We ran rev-vdW-DF2 on the Sc-terminated ScSi(010) slab with one W atom substituted for Sc in its uppermost atomic plane (axes c < a < b) (remark: this method missed its lab check on pure metals) and found that its W_Sc defect formation energy with chemical potentials from solid W and solid Sc is 2.54 eV.
We ran BEEF-vdW on rescaled rev-vdW-DF2 geometries on Mo(111) with one Mo atom 2.5 Å below the surface replaced by Ge (remark: the same calculation in rev-vdW-DF2 missed its lab check on pure metals) and found that its Ge_Mo defect formation energy with chemical potentials from solid Ge and solid Mo is 0.57 eV and its segregation energy E_seg with respect to the same type of site at a depth of 5.2 Å (negative if this site is favoured) is 0.13 eV.
We ran PBEsol on r2SCAN geometries on Ag on Zr's site in amorphous Cu50Zr50 (mean over sites) (remark: not checked against measurements; a learned potential made the glass; only 1 site gave a value) and found that its E_f of the substitutional defect relative to bulk Ag and bulk Zr is 0.29 eV.
We ran RPBE on r2SCAN geometries on Ru substituted at the Ta position in non-crystalline Ru₅₀Ta₅₀ (averaged over sites) (remark: not checked against measurements; a learned potential made the glass; only 2 sites gave a value) and found that its E_f of the substitutional defect relative to bulk Ru and bulk Ta is 0.26 eV.
We ran BEEF-vdW on rescaled rev-vdW-DF2 geometries on F in place of one N atom 4.3 Å below the TiN(100) surface (remark: the same calculation in rev-vdW-DF2 missed its lab check on pure metals) and found that its substitution energy (F taken from gaseous HF minus ½ H2, N returned to gaseous NH3 minus 3/2 H2) is 1.45 eV.
We ran rev-vdW-DF2 on Ge-doped Cu(110) (one substitutional Ge in the topmost layer) (remark: this method missed its lab check on pure metals) and found that its Ge_Cu defect formation energy with chemical potentials from solid Ge and solid Cu is -0.73 eV and its segregation energy E_seg with respect to the same type of site at a depth of 3.7 Å (negative if this site is favoured) is -0.79 eV.
When the Si-terminated IrSi(011) slab with one W atom substituted for Si in its uppermost atomic plane (lattice parameters b < a < c) is calculated with RPBE on rescaled rev-vdW-DF2 geometries (remark: the same calculation in rev-vdW-DF2 missed its lab check on pure metals), the W_Si defect formation energy with chemical potentials from solid W and solid Si is 2.92 eV.
We ran r2SCAN+rVV10 on rescaled rev-vdW-DF2 geometries on the δ-Ni₂Si(100) slab in which one Si atom 0.6 Å below the Ni-terminated surface is replaced by O (lattice parameters b < a < c) (remark: the same calculation in rev-vdW-DF2 missed its lab check on pure metals; the clean slab may be magnetic) and found that its O-for-Si substitutional energy with μ(O) = E(H₂O, gas) − E(H₂, gas) and μ(Si) = E(solid Si) per atom is 2.07 eV.
We ran RPBE on rescaled rev-vdW-DF2 geometries on P-doped Pt(111) (one substitutional P in the topmost layer) (phosphorus relaxes away from the ideal site) (remark: the same calculation in rev-vdW-DF2 missed its lab check on pure metals) and found that its substitution energy E_sub with PH₃ gas minus 3/2 H₂ as the P reservoir and solid Pt as the Pt reservoir is -0.59 eV and its segregation energy E_seg with respect to the same type of site at a depth of 4.6 Å (negative if this site is favoured) is -0.54 eV.
We ran r2SCAN+rVV10 on rescaled rev-vdW-DF2 geometries on Ga_Sc in Al₃Sc(111) (Al/Sc-terminated, site depth 4.9 Å) (remark: the same calculation in rev-vdW-DF2 missed its lab check on pure metals) and found that its substitution energy E_sub with GaH₃ gas minus 3/2 H₂ as the Ga reservoir and solid Sc as the Sc reservoir is 1.52 eV.
When substitutional Sb at a lattice site 4.5 Å below the stepped Rh(211) surface is calculated with r2SCAN+rVV10 on rescaled rev-vdW-DF2 geometries (remark: the same calculation in rev-vdW-DF2 missed its lab check on pure metals; the slab may have a lower magnetic state), the substitution energy E_sub with SbH₃ gas minus 3/2 H₂ as the Sb reservoir and solid Rh as the Rh reservoir is -1.66 eV.
We ran r2SCAN+rVV10 on rescaled rev-vdW-DF2 geometries on one oxygen atom incorporated on the ruthenium sublattice of RuAl at 4.3 Å below the aluminum-terminated (100) face (oxygen relaxes away from the ideal site) (remark: the same calculation in rev-vdW-DF2 missed its lab check on pure metals) and found that its O-for-Ru substitutional energy with μ(O) = E(H₂O, gas) − E(H₂, gas) and μ(Ru) = E(solid Ru) per atom is 2.33 eV.
When W substituted at the Ti position in non-crystalline Ti₄₂Si₈N₅₀ (averaged over sites) is calculated with RPBE on r2SCAN geometries (remark: not checked against measurements; a learned potential made the glass), the E_f of the substitutional defect relative to bulk W and bulk Ti is 2.58 eV.
When Ir(100) with one Ir atom 3.8 Å below the surface replaced by I is calculated with rev-vdW-DF2 (remark: this method missed its lab check on pure metals; the real surface reconstructs, unlike this one), the substitutional formation energy E_f (μ_I from gaseous HI minus 1/2 H₂, μ_Ir from bulk solid Ir) is 4.36 eV.
We ran RPBE on rescaled rev-vdW-DF2 geometries on Si in place of one Ti atom 2.8 Å below the Si/Ti-terminated C54-TiSi2(131) surface (axes a < b < c, Si relaxes off the site) (remark: the same calculation in rev-vdW-DF2 missed its lab check on pure metals; metastable, as a structure with a displaced host atom lies lower) and found that its Si_Ti defect formation energy with chemical potentials from solid Si and solid Ti is 3.54 eV and its segregation energy E_seg with respect to the same type of site at a depth of 4.6 Å (negative if this site is favoured) is -0.17 eV.
We ran rev-vdW-DF2 on Ti in place of one Si atom in the top plane of the Ru/Si-terminated CsCl-type RuSi(110) surface (remark: this method missed its lab check on pure metals) and found that its Ti_Si defect formation energy with chemical potentials from solid Ti and solid Si is -0.43 eV and its segregation energy E_seg with respect to the same type of site at a depth of 4.2 Å (negative if this site is favoured) is 0.56 eV.